Ir1 Ru1 Sc1 Y1 (F-43m); DFT (r2SCAN); interband ε2 (0.5 eV): 46; interband ε2 (0.75 eV): 22; interband ε2 (1 eV): 22; interband ε2 (1.25 eV): 22; interband ε2 (1.5 eV): 19; interband ε2 (2 eV): 10
Ta1 Zn1 (Cmme); DFT (r2SCAN); states at the Fermi level per eV per atom of its element (Ta 5d): 0.51; states at the Fermi level per eV per atom of its element (Zn 3d): 0.008
BaNd2Ti3O10 (Cmcm); DFT (r2SCAN); elastic constant (C44): 74.6 GPa; elastic constant (C55): 97.7 GPa; elastic constant (C66): 48.9 GPa
Eu1 Lu2 Se3 (P-3m1); DFT (r2SCAN); nearest neighbours (Lu–Se): 2.82 Å; nearest neighbours (Eu–Se): 3.00 Å
Bi2 Mn1 O8 Sb1 (Cmmm), recoil-free γ-ray resonance absorption by antimony-121; DFT (r2SCAN); isomer shift against InSb (Sb): 7.38 mm/s; quadrupole coupling (Sb): 2.26 mm/s; field gradient Vzz (Sb): -5.15 ×10²¹ V/m²; field gradient's asymmetry (Sb): 0.63
Bi2 In8 Sn1 (Immm); DFT (r2SCAN); electrons per atom (filled shells, In 5s): 1.4; band centre from the Fermi level (filled shells, In 5s): -4.64 eV; electrons per atom (filled shells, In 5p): 1.7; electrons per atom (filled shells, Sn 5s): 1.5; band centre from the Fermi level (filled shells, Sn 5s): -6.60 eV; electrons per atom (filled shells, Sn 5p): 2.3
La5 Sc5 Si6 (Amm2); DFT (r2SCAN); volume: 25 Å³/atom
F6 K3 Np1 (P21/c); r²SCAN+U; site moments (Np): 3.43 μB